Computed values

With DFT-PBEsol, we obtain for Li2TeBr4I2 (I4/m) a lowest optical phonon at the zone centre (negative if imaginary) of -29.71 cm⁻¹.

With DFT-r2SCAN, we obtain for half-Heusler YPtSb (-2.25% uniaxial strain along [111], other dimensions held) an energy relative to the unstrained cell of 7.101 meV/atom and a uniaxial stress, positive in tension of -4.355 GPa.